Computed values

Formula & System & Theory & Remark & Work function of the uncoated surface [eV] \\
\hline
clean (110) facet of RuO2 & ordered monolayer of the alcohol C8H18O (R-OH → RO* + H*, R = octyl, H* on a surface anion), surface density 5.1 molecules per nm², 2 in each cell & r2SCAN+rVV10 on rev-vdW-DF2 geometries & not checked against measurements; r2SCAN+rVV10's magnetism here may be an artefact & 5.61 \\
clean Al(111) & ordered monolayer of the amine C8H19N (R-NH2 → RNH2*, R = octyl), surface density 4.84 molecules per nm², 1 in each cell & BEEF-vdW on rev-vdW-DF2 geometries & not checked against measurements & 4.32 \\
clean Co(0001) & ordered monolayer of the alcohol C18H38O (R-OH → RO* + ½ H2, R = octadecyl), surface density 5.44 molecules per nm², 2 in each cell & optB88-vdW on rev-vdW-DF2 geometries & not checked against measurements; noisy by about 0.05 eV & 5.24 \\
bare Cu(110) & ordered monolayer of the carboxylic acid C9H18O2 (R-COOH → RCOO* + ½ H2, R = octyl), 5.58 molecules per nm², 1 per cell & optB88-vdW on rev-vdW-DF2 geometries & not checked against measurements; noisy by about 0.05 eV & 4.75 \\
clean Ir(111) & ordered monolayer of the alcohol C18H38O (R-OH → RO* + ½ H2, R = octadecyl), surface density 4.49 molecules per nm², 2 in each cell & rev-vdW-DF2 & not checked against measurements & 5.79 \\
clean Pt(111) & ordered monolayer of the phosphonic acid C18H39O3P (R-PO(OH)2 → RPO3H* + ½ H2, R = octadecyl), surface density 4.28 molecules per nm², 2 in each cell & optB88-vdW on rev-vdW-DF2 geometries & not checked against measurements; noisy by about 0.05 eV & 5.98 \\
clean (110) facet of RuAl & ordered monolayer of the amine C6H7N (R-NH2 → RNH2*, R = phenyl), surface density 3.19 molecules per nm², 2 in each cell & r2SCAN+rVV10 on rev-vdW-DF2 geometries & not checked against measurements; r2SCAN+rVV10's magnetism here may be an artefact & 4.82 \\
bare CoSi2(111), ending in a Si-Co-Si trilayer & ordered monolayer of the carboxylic acid C5H10O2 (R-COOH → RCOO* + ½ H2, R = butyl), surface density 5.47 molecules per nm², 2 in each cell & rev-vdW-DF2 & not checked against measurements & 5.31 \\
clean Ti(0001) & ordered monolayer of the thiol C4H10S (R-SH → RS* + ½ H2, R = butyl), surface density 5.39 molecules per nm², 2 in each cell & BEEF-vdW on rev-vdW-DF2 geometries & not checked against measurements; r2SCAN+rVV10's magnetism here may be an artefact & 4.53 \\
clean Ta(110) & ordered monolayer of the carboxylic acid C7HF5O2 (R-COOH → RCOO* + ½ H2, R = pentafluorophenyl), surface density 3.72 molecules per nm², 2 in each cell & BEEF-vdW on rev-vdW-DF2 geometries & not checked against measurements & 5.01 \\
unpassivated θ-TaN(0001), Ta-terminated & ordered monolayer of the carboxylic acid C11H5F17O2 (R-COOH → RCOO* + ½ H2, R = 1H,1H,2H,2H-perfluorodecyl), surface density 3.84 molecules per nm², 2 in each cell & rev-vdW-DF2 & not checked against measurements & 5.29 \\